Computed values

4H-SiC (P63mc), F on C's site next to Mg on Si's site, 4H polytype, charge 0, spin 1/2, on the hexagonal site of C and the quasi-cubic site of Si, about C1 symmetry, nucleus: F with 2 Si at 1.80 to 2.03 Å and 1 Mg at 2.06 Å, part of the defect, 2.62 Å from the atom with the most spin by r²SCAN on HSE06 geometries (remark: this charge is never the stable one; in a test radical the isotropic part was over 25% off the all-electron value) -> a_iso(¹⁹F) 1273 MHz, anisotropic hf coupling A_aniso of ¹⁹F (A∥ = A_iso + 2A_aniso) 65.0 MHz
α-gallium mononitride, interstitial F neighboring a Sc atom occupying a Ga lattice site, charge 0, spin 1/2, about Cs symmetry, nucleus: F with 1 Sc at 1.94 Å and 1 N at 2.17 Å, part of the defect, 2.17 Å from the atom with the most spin by PBEsol on HSE06 geometries (remark: this charge is never the stable one; in a test radical the isotropic part was over 25% off the all-electron value) -> a_iso(¹⁹F) 244 MHz, anisotropic hf coupling A_aniso of ¹⁹F (A∥ = A_iso + 2A_aniso) 169 MHz